First-principles data

A C atom (in a molecule with no bond to the surface; bonded to 2 C and Si) of intact adsorbed SiPh(OMe)3 on low-cristobalite SiO2 (101) facet carrying trimethylsilyloxy groups at 2.4/nm² and OH at 2.4/nm² (coverage 0.61 per nm²) was studied in r²SCAN ΔSCF on r²SCAN+rVV10 geometries (remark: not checked against measurements; one of several forms of this termination), where its core-level C 1s binding-energy shift (relative to C bonded to 2 C and Si in gaseous SiPh(OMe)3) equals -0.23 eV, its initial-state part of the C 1s shift (relative to C bonded to 2 C and Si in gaseous SiPh(OMe)3) equals 0.37 eV and its final-state (screening) part of the C 1s shift (relative to C bonded to 2 C and Si in gaseous SiPh(OMe)3) equals -0.60 eV.